First-principles data

| Crystal | Space group | Method | Result |
|---|---|---|---|
| KAuCl2 | R-3m | r²SCAN+rVV10 | electric field gradient V$_{zz}$ at K -0.114 ×10²¹ V/m²; η$_Q$(K) 0.01; magnitude of e²qQ/h at the K site 0.166 MHz; maximum potassium nuclear quadrupole resonance (NQR) frequency 0.083 MHz; electric field gradient V$_{zz}$ at Cl 18.2 ×10²¹ V/m²; η$_Q$(Cl) 0.00 |
| YPd3Ga2 | P63/mmc | r2SCAN | shortest Pd–Ga bond length 2.57 Å; shortest Y–Pd bond length 2.97 Å |
| monoclinic sodium barium ruthenium oxide (NaBaRu$_2$O$_8$) | No. 12 | r2SCAN | shortest Ru–O bond length 1.74 Å; shortest Na–O bond length 2.31 Å; shortest Ba–O bond length 2.78 Å |
| monoclinic copper manganese sulfide (CuMnS$_4$) | No. 14 | r2SCAN | magnetization 0.47 T; spin polarization at the Fermi level 70 % |
| rhombohedral rubidium lanthanum selenide (RbLaSe$_2$) | No. 166 | r²SCAN+rVV10 | shear elastic modulus 21.3 GPa; Young modulus 53.4 GPa; Poisson's ratio 0.26; density 4.72 g cm⁻³; bulk modulus 36.2 GPa; universal anisotropic index 0.72 |
| tetragonal Au$_2$CdAt$_4$ | No. 121 | r²SCAN+rVV10 shifted to the HSE06 gap | refractive index in the long-wavelength limit 2.78; ε$_{inf}$ 7.70; refractive index n (λ = 589 nm) 2.89; birefringence in the long-wavelength limit 0.118; birefringence at 589 nm 0.019; E$_{onset}$ (direct absorption, α = 1/μm) 0.90 eV |
| hexagonal zirconium platinum aluminum silicide (Zr$_3$PtAl$_3$Si$_2$) | No. 189 | r2SCAN | magnetization 0.080 T; spin polarization at the Fermi level 0.0 % |
| Cs2LiCrI6 | P-3m1 | r²SCAN+U+rVV10 | average spin moment per Cr atom including induced moments 3 μB |